* (101) face of α-cristobalite (SiO$_2$) bearing 4.9 single silanols (≡Si–OH) per square nanometre, reaction O-WF5* + iPrOH → O-WF4(OiPr)* + HF (co-reactant's ligand exchange; following O-H* + WF6 → O-WF5* + HF; the grafted W is bonded to one O of the surface), 1.63 nm² cell: transition-state theory on HSE06-D3(BJ)//r2SCAN+rVV10 with a ωB97M-V cluster correction (remark: r2SCAN+rVV10 missed its lab check on barriers) decadic logarithm of the rate of passage over the barrier (s⁻¹ per empty site) starting from gas at 1 Torr and 100 °C -1.9, decadic logarithm of the rate of passage over the barrier (s⁻¹ per empty site) starting from gas at 1 Torr and 200 °C -1.5, decadic logarithm of the rate of passage over the barrier (s⁻¹ per empty site) starting from gas at 1 Torr and 300 °C -1.2, decadic logarithm of the rate of passage over the barrier (s⁻¹ per empty site) starting from gas at 1 Torr and 400 °C -0.9, log10 of the first-order rate constant in s⁻¹ for barrier crossing from the adsorbed state at 100 °C -1.8, log10 of the first-order rate constant in s⁻¹ for barrier crossing from the adsorbed state at 200 °C 1.2
* amorphous Si3N4 with 4.3 NH2 and 4.3 NH per nm², etch step (*N)3SiF + HCl(g) → (*N)2SiClF + *NH (HCl breaking the Si-N back bond), at the Si that starts bonded to F at 1.61, N at 1.74, N at 1.74 and N at 1.75 Å, whose 1.74 Å bond breaks, 1.16 nm² cell: transition-state theory on r2SCAN+rVV10 (remark: this method missed its lab check on barriers; a higher saddle may lie on the way; its edge-sharing tetrahedra may be unusually reactive; one patch of a glass that a learned potential made; one site of one small amorphous model; the saddle covers only a later part of the step; the surface is metastable, as it has a lower form) log base 10 of the number of barrier crossings per second per open site from the gas at 250 °C and 1 Torr -10.6, log base 10 of the number of barrier crossings per second per open site from the gas at 600 °C and 1 Torr -5.5
* clean GaAs(110), reaction Si2H6(g) → SiH3* + SiH3* (dissociative adsorption; SiH3 goes to the Ga atom and SiH3 to the As atom) at two bonded surface atoms (bare Ga and bare As), 1.35 nm² cell: transition-state theory on ωB97M-V//r2SCAN+rVV10 (remark: r2SCAN+rVV10 missed its lab check on barriers) decadic logarithm of the rate per available site in 1/s, from the gas phase over the barrier, at 1 Torr and 400 °C -5.3, decadic logarithm of the rate per available site in 1/s, from the gas phase over the barrier, at 1 Torr and 550 °C -4.0, decadic logarithm of the rate per available site in 1/s, from the gas phase over the barrier, at 1 Torr and 700 °C -3.0, log₁₀ of the first-order rate constant for reaction from the adsorbed state, in s⁻¹, at 400 °C 1.8, log₁₀ of the first-order rate constant for reaction from the adsorbed state, in s⁻¹, at 550 °C 3.6, log₁₀ of the first-order rate constant for reaction from the adsorbed state, in s⁻¹, at 700 °C 4.9
* H-covered Ge(110) surface, apart from the reacting sites, reaction SiF4(g) → SiF3* + F* (dissociative adsorption) at two bonded surface atoms (bare Ge and bare Ge), 1.36 nm² cell: transition-state theory on r2SCAN+rVV10 (remark: this method missed its lab check on barriers; a higher saddle may lie on the way) decadic logarithm of the rate per available site in 1/s, from the gas phase over the barrier, at 1 Torr and 300 °C -3.6, decadic logarithm of the rate per available site in 1/s, from the gas phase over the barrier, at 1 Torr and 400 °C -2.8, decadic logarithm of the rate per available site in 1/s, from the gas phase over the barrier, at 1 Torr and 500 °C -2.1, log₁₀ of the first-order rate constant for reaction from the adsorbed state, in s⁻¹, at 300 °C 4.6, log₁₀ of the first-order rate constant for reaction from the adsorbed state, in s⁻¹, at 400 °C 5.6, log₁₀ of the first-order rate constant for reaction from the adsorbed state, in s⁻¹, at 500 °C 6.4